First-principles data

RPBE ΔSCF on r2SCAN+rVV10 geometries run on W(110) (clean surface), Cl atom (bonded to Al, and to W of the surface) of intact adsorbed AlMe2Cl, at a coverage of 0.88/nm² (remark: its lab check passed, but had no case like this; at best metastable, as a reacted form is lower) finished: Cl 2p3/2 binding energy (referenced to the Fermi level, calibrated to one measured line) = 198.98 eV
r2SCAN run on zinc-blende GaP, tin replacing phosphorus (SnP), net spin moment: 2 μB for charge +1, 1 μB for charge 0 (remark: the spin is unsure; such values missed their lab check) finished: effective vibrational energy ħΩ of the charge +1 state along the +1/0 configuration coordinate = 18 meV, relaxation energy in charge state 0, from the equilibrium geometry of charge state +1 = 0.16 eV, Huang–Rhys factor in charge state 0, starting from the geometry of charge state +1 = 6.7, effective vibrational energy ħΩ of the charge 0 state along the +1/0 configuration coordinate = 22 meV, emission bandwidth at 0 K for electron capture by a center of charge +1 = 0.16 eV
binary-encounter-Bethe (BEB) theory on Hartree-Fock orbitals with an ωB97M-V threshold run on gaseous InCl2(NMe3), name: dichloro(trimethylamine)indium (remark: this method missed its lab check) finished: maximum total ionisation cross section by electron impact = 20.0 Å²
r2SCAN run on 4H-SiC [P6_3mc, hexagonal], phosphorus–phosphorus complex (PSi–PC), 4H polytype, charge 0, Cs symmetry, local vibrational mode: the 2nd highest of 3, mostly of atoms other than the defect's P, in a phonon gap finished: higher of the kinetic energy distribution (KED) fractions for the 2 carbon atoms 1.82 Å from the defect's phosphorus = 0.46, kinetic energy fraction of the mode localized on the smaller contributor of the 2 C neighbors at 1.82 Å from the defect P = 0.10, fractional contribution to the mode kinetic energy from a Si neighbour 2.54 Å away from the P of the defect = 0.08, fractional contribution to the mode kinetic energy from a C neighbour 1.81 Å away from the P of the defect = 0.06, kinetic energy distribution (KED) fraction for the P atom in the defect = 0.04
PBEsol on r2SCAN+rVV10 geometries run on a shorted capacitor of wurtzite Al0.67Sc0.33N (0001) between Pt(111) electrodes, 8 cation planes thick, ordered alloy with zigzag chains of the rarer cation, fcc Pt strained to fit the film, abrupt single-domain model, with Ru in place of the metal of the electrode's first plane at its top interface, polarized toward the top interface (remark: not checked against measurements) finished: modification-induced shift of the top electron barrier height relative to the unmodified interface = -0.36 eV
r2SCAN+rVV10 run on clean GaN(10-10), surface Ga atom (bonded to 3 N, and to N of the adsorbate; level with the adsorbate-free surface's top heavy atom) beside intact adsorbed pyridine, at a coverage of 1.01/nm² finished: minimum Ga–N bond length = 1.85 Å, longest Ga–N bond length = 1.94 Å, Ga(surface)-N(adsorbate) bond distance = 2.07 Å
HSE06 ΔSCF on r2SCAN geometries run on amorphous In-Zn-O with In:Zn = 1:3, O atom (neighbours In at 2.16 Å (which has 5 O), In at 2.21 Å (5 O), In at 2.32 Å (5 O), Zn at 2.48 Å (5 O); 1.65 Å from the defect) at an O vacancy (charge +2; the missing O was bonded to 3 In and 1 Zn; nearest metals In at 2.0 Å, Zn at 2.3 Å, In at 2.4 Å, In at 2.7 Å and In at 3.5 Å) (remark: not checked against measurements; a learned potential made the glass; includes a lasting rearrangement of the glass; without the cell's charged background, about 0.2 eV higher per unit of positive charge) finished: O 1s core-level binding energy shift relative to the O average in the defect-free film = -0.12 eV
DD-RSH-CAM run on ordered Mg0.5Zn0.5Se [P-4m2, tetragonal], tellurium replacing selenium (TeSe), ordered alloy finished: transition level ε(2+/0) measured from the VBM = 0.40 eV, transition level ε(2+/0) measured down from the CBM = 3.35 eV
r2SCAN run on silicon vacancy close to the interface between a SiO2 overlayer and 4H-SiC(1-100), 2.1 Å into the 4H-SiC from interface 2, at a site bonded to 4 C, Fermi level at the VBM of 4H-SiC, against Si (remark: one site in one model; not checked against measurements) finished: ΔEf, charge state -1 = 8.57 eV, ΔEf, charge state -2 = 10.83 eV, ΔEf, charge state -3 = 13.62 eV
r2SCAN+rVV10 run on β-Si3N4(10-10) with 4.5 NH2 and 4.5 NH per nm², band of the N-H stretch of NH bonded to two Si (2 modes per cell) at the reacting site after the step N-H* + HfCl4 → N-HfCl3* + HCl, 1.3 nm² cell (remark: the product may have lower forms) finished: avg. bond length (stretching bonds) = 1.010 Å, interatomic force constant along the bond axis, from the Cartesian Hessian = 42.5 eV/Å²
rev-vdW-DF2 run on CH3CHCH2* on Si-terminated IrSi(011) (b < a < c) at a preadsorbed Si coverage of 15.3 nm⁻², slab cell with a surface area of 1.57 nm² (remark: the surface itself rearranges; the layer is metastable) finished: q_ads (Bader) = -1.21 e, work function shift upon adsorption = -0.29 eV, highest adsorbate normal-mode frequency (harmonic approximation) = 2992 1/cm
rev-vdW-DF2 on r2SCAN+rVV10 geometries run on Y2Si2O7 with an amorphous structure, reaction Y-O + NH3 → Y-NH2 + H-O of one molecule with one Y-O bond, at one representative 2.3 Å Y–O bond, attacked Y coordinated by 7 O, leaving O by 4 Y at 98°, 105° and 125° to that bond (remark: the same calculation in r2SCAN+rVV10 missed its lab check on reaction energies; a learned potential made the glass; other bonds change too; the search is unsure in glasses with a metal; the attacked bond doesn't fully break) finished: energy of reaction from the separated gas molecule and glass, negative when energetically favored = 1.05 eV
HSE06 run on HfZrO4 [Pc], N on O's site, on the O site with 2 Hf + 2 Zr neighbours at a mean 2.19 Å, net spin 0 μB at charge +7 and 1 μB at charge +6, in a metastable form at charge +6 (remark: it has rearranged away from the named sites; one charge is never the lowest (negative U); an unsure charge correction; a lower structure may be missing; the host also self-traps holes; such barriers missed their lab check, and real ones can be far lower) finished: hole capture barrier Eb (classical, CCD, initial charge state q = +6) = 1.56 eV
LAK on r2SCAN geometries run on amorphous Ga-Zn-O with Ga:Zn = 1:1, Zn atom (bonded to 4 O; 3.70 Å from the defect) at an O vacancy (charge 0; the missing O was bonded to 2 Ga and 1 Zn; nearest metals Zn at 1.5 Å, Ga at 1.6 Å, Ga at 2.5 Å, Zn at 3.0 Å and Ga at 3.3 Å) (remark: such values missed their lab check; a learned potential made the glass) finished: QCC C_Q for Zn-67 = 19.5 MHz
r2SCAN+rVV10 run on a free-standing (-111) film of 6 cation layers cut from monoclinic (P21/c) ZrO2, with 2 H2O taken up on each face, doped with 1 Si for Zr per 44 Å² cell, dopants in the second cation layer (remark: not checked against measurements; sensitive to the arrangement of H; the k-mesh can miss a band edge) finished: ionisation potential of the dopant-side surface = 6.06 eV, ionization energy at the surface far from the dopants = 6.64 eV, electron affinity (EA) at the face closest to the dopants = 1.92 eV, electron affinity Eea of the film face away from the dopants = 2.50 eV, calculated bandgap energy (counting any surface states) = 4.1 eV
ωB97X-D3(BJ) run on gaseous Cr(C6H6)(CO)2⁻, doublet, anion of: (benzene)dicarbonylchromium finished: Hirshfeld charge of the chromium atom = 0.19 e, Hirshfeld charge on the benzene ligand = -0.48 e, Hirshfeld charge on each CO ligand = -0.35 e, Hirshfeld ρs(Cr) = 0.90, Hirshfeld spin population on the benzene ligand = 0.05, spin population of each coordinated CO from Hirshfeld analysis = 0.03